First-principles data

Crystal; Case; Method; Remark; (+2/+1) charge transition level above the VBM of monoclinic HfO2 [eV]
an O vacancy with added H near the interface of monoclinic HfO2(001) on amorphous SiO2; 0.8 Å into the monoclinic HfO2 from interface 2; HISS; "one site in one model; a metastable level in HSE06; the passivant doesn't stay bonded at the defect; includes a wider rearrangement of the stack; the same calculation in HSE06 missed its lab check"; 2.77